Calculated properties

compound & method & molar activation entropy from infinitely separated reactants along the singlet reaction path at 1 bar and 298 K [J/(mol K)] & ZPE correction to the singlet barrier height measured from the isolated reactants [kJ/mol] \\
\hline
gas-phase reaction WOCl$_{4}$ + CH$_{3}$CH(CH$_{3}$)OH → WO(CH$_{3}$CH(CH$_{3}$)O)Cl$_{3}$ + HCl & ωB97X-D3(BJ) & -176.7 & -9.6 \\